Computed values

Calculations on SiGeS3Se [P1] with HSE06+D3(BJ) yield a mixing enthalpy with respect to Cm Si₂S₃Se and Cm Ge₂S₃Se of 4.907 meV per atom. With DFT-LDA, we obtain for triclinic SiGe₃S₆Se₂ [P1] (remark: doubtful: it includes the strain energy of another functional's geometry) a mixing enthalpy with respect to Cm Si₂S₃Se and Cm Ge₂S₃Se of 2.766 meV per atom.